Simulation summary

Task: estimate the PET-MAD-S 1.6 (machine-learned potential) result for the (11-20) surface of MgPbSeTe in R3m (6.4 Å film).
Answer: E_surf 0.5 J/m2

Q: What does PBEsol give for a neutral As vacancy (site 2 of 3) in GaAl3PAs3 in R3m (32-atom cell) (remark: doubtful)?
A: The M_tot per cell is 0.001 Bohr magnetons and the maximum local spin moment is 0.000 Bohr magnetons.

Q: What does r²SCAN give for the (11-20) facet of NbP in P-6m2 (slab thickness = 9.9 Å)?
A: The density of electronic states g(E) within roughly 0.2 eV on either side of the Fermi level is 0.501 states/eV per atom.

Q: What does PBEsol give for the (11-20) facet of ZnGeN2 in P3m1 (slab thickness = 4.8 Å)?
A: The E_surf is 1.4 J/m2.